Simulation summary

SCAN predicts that V4Co4SiGe3 (P-43m) has an average electron effective mass of 0.43 m₀.
WC predicts that sodium manganese trichloride (R-3) has a largest atomic spin magnetic moment of 4.361 Bohr magnetons.
PET-OMat-S (machine-learned potential) gives Pt2CoRu5Al8 (I4/mmm) a transverse elastic wave velocity in the polycrystal of 3.255 km/s and a θD from the mean sound velocity of 453.1 K.
PBEsol+DMFT predicts that a neutral native O interstitial (O(i)) in Cr2TiO4 (Fddd) (28-atom supercell) has a maximum dynamically screened moment of a d shell in the paramagnetic state of 3.840 Bohr magnetons and a largest instantaneous d-shell magnetic moment of 3.908 Bohr magnetons.
r²SCAN gives neutral Sr on the Ba site (Sr(Ba)) in BaSr2Ca4 (P3m1) (28-atom supercell) a maximum atomic displacement in the host lattice of 0.036 Å.
GGA-PBEsol gives a neutral Ta vacancy (site 3 of 3) in ZrTa5C6 (P2/m) (24-atom cell) a density of states within about 0.4 eV of the Fermi energy of 0.265 states/eV per atom.
HISS predicts that a neutral vacant Zr site (Va(Zr)) (15-fold site) in Zr3ZnN (Cmcm) (30-atom supercell) has a density of states within about 0.4 eV of the Fermi energy of 0.454 states/eV per atom.
SOGGA gives a 2D sheet of InGa5TeSe5 (remark: doubtful) an E_vac − E_CBM of 3.97 eV.
HSE gives the (100) surface of BaCaCdAs2 (Cmc21) (8.8 Å film) a calculated direct band gap of 1.211 eV.
HSE06+D3 predicts that a 2D sheet of Sc2O2ClBr (Pmm2) (layer count 3) (remark: doubtful) has a valence band maximum below the vacuum level of 8.23 eV.
GGA-PBEsol predicts that Li2BaSrSb2 (P-3m1) has a calculated largest energy gap near the Fermi level of 0.473 eV and a calculated HOMO-LUMO energy gap ΔEHL of 0.473 eV.
LDA predicts that B substituting for C (B(C)) in cubic Rb2HgC4N4 (sublattice concentration 1/16) has a total spin magnetic moment of the cell of 1.002 Bohr magnetons and a largest atomic spin magnetic moment of 0.271 Bohr magnetons.
BEEF-vdW predicts that the (010) face of Sc7Ge2Te2 (Imm2) (20.6-Å-thick slab) has an E_vac − EF of 3.90 eV.
HISS gives Au substituting for Pt (Au(Pt)) in Pt2Ni3Cu5 (P-6m2) (Au doping level: 25%) (remark: doubtful: the cells may be in different spin or electronic states, so their differences needn't come from the stated change) a density of states within about 0.4 eV of the Fermi energy of 0.209 states/eV per atom and a total spin magnetic moment of the cell of 6.373 Bohr magnetons.
LDA predicts that a 2D sheet of Ag2MoBr6 (R-3) (1 monolayer) (remark: doubtful: it includes the strain energy of another functional's geometry) has a formation energy from the elements of -0.59 eV/atom.
GGA-PBEsol gives P substituting for C in Hf2CSb (R-3m) (1 in 7) an energy of substitution of -0.01 eV.
N12 predicts that KNa2AsI6 (R3) has a calculated largest energy gap near the Fermi level of 2.521 eV and a calculated HOMO-LUMO energy gap ΔEHL of 2.521 eV.
GGA-PBEsol gives the (010) surface of Pb5STe4 (C2/m) (4.5 Å film) a valence band maximum below the vacuum level of 4.55 eV.
GGA-PBEsol gives a neutral vacant S site (Va(S)) (next to 1 Ti and 2 Zr) in a sheet of ordered Zr0.75Ti0.25S2 (36-atom supercell) (remark: doubtful) an E_vac − EF of 5.30 eV.
OFR2 predicts that a neutral vacant Ru site (Va(Ru)) (next to 6 Hf and 2 Zr) in ordered Hf0.75Zr0.25Ru (Pmmm) (32-atom supercell) has a density of states within about 0.4 eV of the Fermi energy of 0.307 states/eV per atom.
r²SCAN gives the (11-20) face of O3-sodium cobalt oxide (8.7-Å-thick slab) (remark: doubtful: the run may have ended in a false, metastable or unconverged electronic or spin state) a net magnetic moment μ of 0.67 μ_B/atom.
HSE predicts that O substituting for N (O(N)) in hafnium nitride (P6_3/mmc) (sublattice concentration 1/24) has a density of states within about 0.4 eV of the Fermi energy of 0.204 states/eV per atom.
BEEF-vdW predicts that DyAgSn (P6_3mc) has a spin polarization around the Fermi energy of -85.79 % and a largest atomic spin magnetic moment of 4.556 Bohr magnetons.
B3LYP gives Te substituting for S (Te(S)) (site 1 of 8) in ordered Cd0.75Zn0.25S (Pm) (Te doping level: 12.5%) a calculated largest energy gap near the Fermi level of 1.416 eV and a calculated HOMO-LUMO energy gap ΔEHL of 1.416 eV.
rVV10 gives ZrIBr (Cm) a bulk modulus B0 of 27 GPa.
r²SCAN gives Hf substituting for Ba (Hf(Ba)) in BaLaTi2O6 (P4/mmm) (sublattice concentration 1/4) a density of states within about 0.4 eV of the Fermi energy of 0.385 states/eV per atom.
r²SCAN predicts that the (11-20) face of In3AlAs2Sb2 (P3m1) (6.6-Å-thick slab) has an E_vac − E_CBM of 4.24 eV.
r²SCAN predicts that the (100) face of PbTe2 (I4/mcm) (3.4-Å-thick slab) has an E_surf of 0.38 J m⁻².
r²SCAN predicts that the (001) face of HfTaC2 (P4/nmm) (9.0-Å-thick slab) has a density of states within about 0.2 eV of the Fermi energy of 0.259 states/eV per atom.
LDA predicts that the (001) face of Cr2Rh3Pt4 (C2/m) (7.6-Å-thick slab) (remark: not the ground state) has a density of states within about 0.2 eV of the Fermi energy of 1.748 states/eV per atom, a spin polarization around the Fermi energy of 19.34 % and a largest atomic spin magnetic moment of 2.454 Bohr magnetons.
r²SCAN gives Cl substituting for Te (Cl(Te)) (site 3 of 6) in CdHg3Zn2Te6 (Pm) (sublattice concentration 1/12) a lattice parameter a of 7.971 Å, a b-axis lattice constant of 4.525 Å, a lattice constant c of 11.19 Å, an average distance from the dopant site to its 4 nearest neighbors of 3.134 Å and a volumetric strain based on volume per atom of 1.964 %.
MACE-MPA-0 (machine-learned potential) predicts that Sc3Pt2Ag3 (P-62m) has an atomic volume of 19.4 A^3/atom.